First-principles data

a 2-atom Mg cluster on monolayer h-BN, lowest form found, unreacted with the surface by rev-vdW-DF2 (remark: the same calculation in r2SCAN+rVV10 missed its lab check) → binding energy per atom relative to isolated adatoms (positive = bound) 0.03 eV, detachment energy of one atom to an isolated adatom 0.06 eV, per-atom energy with the bulk metal as zero 1.19 eV, energy released per atom on forming the adsorbed cluster from free gas-phase atoms (positive if exothermic) 0.18 eV
interstitial O in amorphous In-Ga-Zn-O with an In:Ga:Zn atomic ratio of 4:1:1, charge -1, with O bonded to In at 2.13 Å, In at 2.15 Å by r²SCAN (remark: a learned potential made the glass) → Bader effective charge of that O -0.77 e
3C-SiC (F-43m) with S on 6.25% of the Si sites (3.0×10²¹ cm⁻³), periodic array of neutral dopants, at the undoped r2SCAN lattice, site symmetry 3m, no spin-orbit coupling by r²SCAN (remark: not checked against measurements; another form is close in energy, and other methods may prefer it; one dopant per cell can't show mixed charge states) → free carriers per dopant in the host bands 0.00
SiO₂ film on (11̄00)-oriented 4H-SiC, added C atom (bonded to 1 O at 1.21 Å and 2 Si at 1.87 to 1.97 Å; 5.7 Å into the amorphous SiO2 from the interface) at interstitial C (charge 0; 5.7 Å into the amorphous SiO2 from the interface) in a stack by HSE (remark: one small model of the interface) → IAO-derived net atomic charge q(C) in the ground state -0.19 e
Bi₃SbTe₆ in R3̄m, no. 166, Znᵢ center, alloy with an ordered atomic arrangement by DD-RSH-CAM (remark: a further charge may be stable; a lower state may be missing; this method missed its lab check) → most positive thermodynamically stable charge state 2 e, lower end of the stable charge-state range 0.00 e
vitreous Hf₂Si₂O₅N₂, reaction Hf-O + NH3 → Hf-NH2 + H-O of one molecule with one Hf-O bond, one scissile bond of 2.24 Å picked for a low-energy TS, attacked Hf centre bearing 6 O, departing O bearing 1 Si and 2 Hf at 98° and 142° to the scissile bond by transition-state theory on r2SCAN+rVV10 (remark: not checked against measurements; a learned potential made the glass; other bonds change too; may be several orders of magnitude too high; the search is unsure in glasses with a metal; includes the molecule's move from another atom, where it may react more easily; no tunnelling or back reaction) → log10 of the first-order rate constant in s⁻¹ at 25 °C for a molecule adjacent to the bond 9.6
amorphous InGaZnO_x (In/Ga/Zn molar ratio 1/2/1), 11 O atoms (those within 4 Å of the defect) at an O vacancy (charge +2; the missing O was bonded to 2 Ga and 1 Zn; nearest metals Zn at 2.1 Å, Ga at 2.3 Å, Ga at 2.9 Å, Ga at 3.0 Å and Zn at 3.7 Å) by r²SCAN (remark: not checked against measurements; a learned potential made the glass; without the cell's charged background, about 0.2 eV higher per unit of positive charge) → average initial-state O 1s core-level binding energy shift relative to the same atoms in the defect-free structure -0.02 eV
clean Pt(111), ordered monolayer of the phosphonic acid C11H23O3P (R-PO(OH)2 → RPO3H* + ½ H2, R = undec-10-enyl), 2-molecule cell, 4.28 molecules/nm² by optB88-vdW on rev-vdW-DF2 geometries (remark: this kind of calculation missed its lab check; such changes were mostly too negative; noisy by about 0.05 eV) → work function change upon coating -1.85 eV
reaction Cu(hfac)(cod)* → Cu(CF3C(O)CC(CF3)O)(cod)* + H* on Al-terminated θ-CuAl2(001) precovered with 15.9 Al per nm², 1.83 nm² cell, cod: 1,5-cyclooctadiene, hfac: hexafluoroacetylacetonate by harmonic transition-state theory on r2SCAN+rVV10//rev-vdW-DF2 (remark: the same calculation in rev-vdW-DF2 missed its lab check on clean surfaces' barriers; the surface itself rearranges; may be too fast, as any rise to the separated fragments isn't counted) → log10 of the forward rate constant in s⁻¹ at 200 °C -12.1, log10 of the forward rate constant in s⁻¹ at 300 °C -7.7, log10 of the forward rate constant in s⁻¹ at 400 °C -4.6, log10 of the reaction probability per gas-surface collision at 300 °C -0.2
atomic Cl adsorbed on Ni/Si-terminated NiSi(111) precovered with 1.9 Me-amd per nm², 1.54 nm² cell, Me-amd: N,N'-dimethylacetamidinate by rev-vdW-DF2 (remark: this method missed its lab check on clean surfaces; the layer rearranges into a higher form than its reference, and a lower one may exist; the search may have missed a lower arrangement of the layer) → adsorption energy E_ads (negative = bound) -3.71 eV
rutile TiO₂ with 3 substitutional B_Ti and 1 interstitial B in 12 formula units, lowest-energy arrangement identified, zero stress, space group P1, ideal rutile cell setting with a ≤ b by GGA-PBEsol (remark: not checked against measurements; the rutile cell is partly reconstructed; the rutile cell can't hold a distortion that may lower it; the cell is polar, so this may be a frozen ferroelectric's response; undoped rutile TiO2 comes out much too soft; includes local shifts around the defects) → ionic polarization calculated from formal charges 40.1 μC/cm²
O-transfer channel of the gas-phase Pt(PF₃)₃ + N₂O reaction leading to PtO(PF₃)₃ + N₂ by r2SCAN-D4//ωB97X-D3(BJ) (remark: the same calculation in ωB97M-V missed its lab check on activation energies; strong spin-orbit coupling is left out; a far lower saddle may exist) → relative enthalpy of the triplet transition state for step 1 of 2 at 298 K (separated reactants = 0) 232.0 kJ/mol
amorphous indium zinc oxide with an atomic In:Zn ratio of 1:5, Zn atom (bonded to 4 O; 2.49 Å from the defect) at interstitial H (charge -1; as a hydroxyl; nearest metals Zn at 2.0 Å, Zn at 2.3 Å, Zn at 2.5 Å, Zn at 2.5 Å and Zn at 2.8 Å) by r²SCAN (remark: not checked against measurements; a learned potential made the glass; it may ionize in a larger cell; metals trap two of the electrons, and in HSE06 such forms are almost never as stable as charge +1; without the cell's charged background, about 0.2 eV higher per unit of positive charge; with the core hole its sign may differ) → Zn 1s binding energy shift without final-state effects, relative to the Zn average in the defect-free film 0.33 eV, initial-state ΔBE(Zn 1s) vs. the same atom without the defect 0.39 eV
Br loss from MoO₂Br₂* to give MoO₂Br* and Br* on the Si-terminated (112) facet of tetragonal-phase MoSi₂ already carrying 8.1 Cl adatoms per nm², surface cell area 1.24 nm² by optB88-vdW//rev-vdW-DF2 (remark: the same calculation in rev-vdW-DF2 missed its lab check on clean surfaces' barriers; the layer has a lower arrangement that the search missed; the barrier may be far too high, as the path may not begin at the reactant's lowest pose; the saddle has no imaginary mode on a rigid slab; the surface itself rearranges; the layer rearranges into a higher form than its reference, and a lower one may exist; may include a further rebuilding of the surface; it binds differently on the clean surface) → ETS(covered) − ETS(clean), both relative to the gas phase 3.53 eV
N_O point defect close to the interface of amorphous HfO₂ on amorphous InGa₃Zn₂O₈, z = 1.1 Å into a-HfO₂ (z = 0 at interface 1), bonding neighbors: 3 Hf by HSE (remark: one site in one model; a metastable level; includes a wider rearrangement of the stack; not converged with the cell's size; this method missed its lab check; includes rebonding) → vertical charge transition level above the VBM of amorphous InGa₃Zn₂O₈ (charge +3 → +4) 0.63 eV, E_relax after vertical transition (+3 → +4) 2.14 eV, mass-weighted distortion ΔQ (+4/+3) 25.0 amu^½ Å
Co diffusion along the coincidence interface of Cu(111) with N-terminated wurtzite AlN(000-1), 13:9 coincidence cell, rotation angle 13.9°, AlN strained by -2.2% and -2.2% by r²SCAN (remark: this method missed its lab check; an idealized interface; the cell's two interfaces act on each other across the thin layer) → excess energy of Co on a substitutional site over the most favorable Co configuration there 0.00 eV, relative energy of the substitutional Co–vacancy pair on Cu sites, referenced to the most stable Co state there 0.50 eV, E(Co interstitial or interstitialcy) − E(most stable Co state there) 0.06 eV
F at an interstitial site in amorphous In-Ga oxide (In:Ga = 1:1 at. ratio), charge: -1, species: fluoride, F neighbors: In 2.22 Å, In 2.38 Å, In 2.44 Å by r²SCAN (remark: a learned potential made the glass; a lower form exists) → wavenumber of the highest harmonic normal mode of the defect in a frozen host 342 cm^-1, Bader effective charge of that F -0.81 e
Ir in Fm3̄m, no. 225, Cl adatom on the (111) surface, hcp-hollow adsorption of Cl midway between close-packed steps (type B, triangular microfacet), 3-fold coordinated by terrace Ir, Cl–Cl spacing 8.1 Å in the step direction, unreconstructed vicinal (332) with 12.5 Å terraces by GGA-PBEsol (remark: not checked against measurements; on a coarse k-mesh; may be a saddle) → energy relative to the most stable mid-terrace site 0.19 eV
Mg substituting for Cu at the Σ5 (210)[001] symmetric tilt grain boundary in fcc Cu, one Mg atom per 0.14 nm² of boundary, pulled along its normal at 0 K with the lateral lattice held, 30-site bicrystal 3.6 Å across at its narrowest with boundaries 12 Å apart, strain counted from the clean bicrystal's length, tension positive by GGA-PBEsol → normal traction at 18% strain 13.4 GPa, normal traction at 18.75% strain 13.4 GPa, normal traction at 19.5% strain 13.3 GPa, normal traction at 21% strain 13.2 GPa
β-Si3N4(0001) with 6.0 NH2 and 6.0 NH per nm², gain peak (mostly the N-H stretch of weakly hydrogen-bonded NH bonded to two Si) in the infrared difference spectrum (after less before, reacting groups only, field normal to the surface, 20 cm-1 line width) of the step N-H* + HfCl4 → N-HfCl3* + HCl, 1.5 nm² cell by r2SCAN+rVV10 (remark: such values missed their lab check in r2SCAN+rVV10; the product may have lower forms) → harmonic wavenumber 3492 cm^-1
amorphous In-Ga-Zn oxide (In:Ga:Zn = 3:1:1), O atom (bonded to 2 In and 1 Zn; to 3 In and 1 Zn without the defect; 2.85 Å from the defect) at an O vacancy holding one H (charge -1; as H on metal; the missing O was bonded to 3 In and 1 Ga; nearest metals Ga at 1.6 Å, In at 1.8 Å, In at 2.3 Å, In at 2.7 Å and In at 3.4 Å) by r²SCAN (remark: such values missed their lab check; a learned potential made the glass; metals trap two of the electrons, and in HSE06 such forms are almost never as stable as charge +1) → C_Q(¹⁷O) 4.13 MHz, EFG tensor asymmetry 0.07
CH₃CH₂OH* → CH₃CHOH* + H* on acac-precovered Mo(110) (2.3 acac/nm²), 1.75 nm² cell, acac: acetylacetonate by harmonic transition-state theory on r2SCAN+rVV10//rev-vdW-DF2 (remark: the same calculation in rev-vdW-DF2 missed its lab check on clean surfaces' barriers; the layer has a lower arrangement that the search missed) → log10 of the forward rate constant in s⁻¹ at 200 °C 2.7, log10 of the forward rate constant in s⁻¹ at 300 °C 4.4, log10 of the forward rate constant in s⁻¹ at 400 °C 5.6, log₁₀(k_−1/s⁻¹), reverse step, per site with θ = 1 for each reacting adsorbate, T = 300 °C 0.9
wurtzite AlN in P63mc, Ir on Al's site, charge +1, spin 1/2, about C1 symmetry, nucleus: Al with 4 N at 1.87 to 1.88 Å, 3.25 Å from the atom with the most spin by DD-PBE0 on HSE06 geometries (remark: the isotropic part lacks core polarization) → ²⁷Al isotropic hyperfine coupling constant 18.3 MHz, b(²⁷Al) = (A∥ − A_iso)/2 2.09 MHz
ScBr₃/Al₃Sc(111) adsorption system (Al/Sc-terminated, 16.4 Al/nm² preadsorbed), surface cell area 1.16 nm² by rev-vdW-DF2 (remark: the surface itself rearranges) → adsorbate net charge from Bader charge analysis -0.75 e, ΔWF on adsorption 0.25 eV, highest unscaled harmonic adsorbate frequency ω_max 224 cm^-1
the second intermediate in the aqueous oxidation of the Ga-As bond of Ga(OH)2(H2O)-AsH2 (a cluster model of GaAs) by HO2⁻, 3 further explicit waters, etchant at 1 mol/L, multistep oxidation; at this point: with the bond whole and no new group other than water on the metal after the oxidant has split by ωB97M-V/SMD//B3LYP-D4 → Ga-As WBO (bond to leaving group) 0.67, IAO atomic charge at the Ga centre 1.14 e, leaving-arsenic IAO charge 0.83 e
OH/Si(111) at 1 ML coverage (one OH on every topmost Si), etch step (*Si)3Si(OH) + HCl(g) → (*Si)2SiCl(OH) + *SiH (HCl breaking the Si-Si back bond), 1.15 nm² surface cell by transition-state theory on RPBE//r2SCAN+rVV10 (remark: r2SCAN+rVV10 missed its lab check on barriers; a higher saddle may lie on the way; a lower path may exist; the saddle covers only a later part of the step) → log10 of the reaction rate per free site in s⁻¹ from the gas phase at 1 Torr and 25 °C -23.7, log10 of the reaction rate per free site in s⁻¹ from the gas phase at 1 Torr and 250 °C -12.5, log10 of the reaction rate per free site in s⁻¹ from the gas phase at 1 Torr and 600 °C -6.4
monoclinic ZrO₂ in P2₁/c, no. 14, nearest-neighbor Hf_{Zr}–C_{O} pair, S = 1/2 center of charge +3 and roughly C1 symmetry, on the O site coordinated by 3 Zr at 2.09 Å on average by PBEsol on HSE06 geometries → net spin magnetization summed over all C sites 0.46 electrons, net spin magnetization summed over all Hf sites 0.05 electrons, net spin magnetization summed over all O sites 0.32 electrons, net spin magnetization summed over all Zr sites 0.16 electrons
bare TiC(100) surface, ordered monolayer of the amine C4H11N (R-NH2 → RNH2*, R = butyl), 1-molecule cell, 3.57 molecules/nm² by rev-vdW-DF2 (remark: not checked against measurements) → monolayer formation energy per molecule from the uncoated substrate and the vapor (negative values favorable) -1.15 eV, grafting energy per unit area from the vapour onto the ungrafted surface (negative = favourable) -4.1 eV/nm², bare-substrate work function 4.68 eV
Ga7AlAs8 in F-43m, interstitial K, an ordered alloy by HSE06 + a hydrogenic model with r2SCAN's band mass (remark: a lower state may be missing; spin-orbit coupling matters here, and is left out; this method missed its lab check) → charge-state transition level (+/0) referenced to the VBM 1.48 eV, charge-state transition level (+/0) under the CBM 0.00 eV
aqueous oxidation of the Si-H bond of Si-H at a corner of a ten-atom cage cut from silicon and capped with H, as on a (111) face (a cluster model of silicon) by H2SO5, 3 additional explicit water molecules, 1 M preassociated etchant, single-step oxidation by ωB97M-V/SMD//B3LYP-D4 (remark: this method missed its lab check; the change with temperature is unreliable; B3LYP-D4 and ωB97M-V disagree, so the saddle may be misplaced; probably too high, as this functional overestimates saddles with a long O-O bond) → Δ‡G at 80 °C (greatest increase from the reactants or any preceding local minimum) 146.4 kJ/mol, log10(k_Eyring/s⁻¹) per bond at 80 °C with 1 mol/L pre-associated etchant -8.8, Δ‡G at 130 °C (greatest increase from the reactants or any preceding local minimum) 155.1 kJ/mol, log10(k_Eyring/s⁻¹) per bond at 130 °C with 1 mol/L pre-associated etchant -7.2
monoclinic HfO₂ in P2₁/c, no. 14, nearest-neighbor Liᵢ–Sc_{Hf} pair, charge +1, spin 1/2, about C1 symmetry, nucleus: Li with 5 O at 1.83 to 2.14 Å, 1 Sc at 2.43 Å and 2 Hf at 2.66 to 2.81 Å, part of the defect, 2.14 Å from the atom with the most spin by DD-PBE0 on HSE06 geometries → isotropic HFCC of ⁷Li -3.61 MHz, axial component b of the ⁷Li hyperfine tensor (A∥ = A_iso + 2b) 2.09 MHz, ⁷Li quadrupole coupling constant (QCC) 0.21 MHz, spin density integrated over the atom's Voronoi cell -0.004 electrons
H₃PO₄-assisted hydrolysis of the Si–N bond in the silicon nitride cluster model Si(NHSiH₃)₂(NH₂)-NHSiH₃ in aqueous solution, 3 additional explicit water molecules, 1 M etchant, associative mechanism by r2SCAN-D4/SMD//B3LYP-D4 (remark: this method missed its lab check; another of the molecules may react from a side branch more easily; ωB97M-V's Si-N barriers are far below those from measured etch rates) → Δ‡G at 25 °C (greatest increase from the reactants or any preceding local minimum) 37.4 kJ/mol, log10 of the pseudo-first-order Eyring rate constant per bond in s⁻¹ at 25 °C and 1 mol/L etchant 6.2